DFT results

formula  system  theory  remark  ionisation energy I from bulk Ev (mean of top and bottom faces) [eV]
slab model of the tetragonal HfO2 (101) surface (P42/nmc, free-standing, 5 cation layers)  indexed on a 3.6 × 3.6 × 5.2 Å cell, with 1 HF taken up on each face per 45 Å² cell  one-shot HSE06 on r2SCAN+rVV10 orbitals and geometries  this method missed its lab check; sensitive to the arrangement of H; the k-mesh can miss a band edge  8.58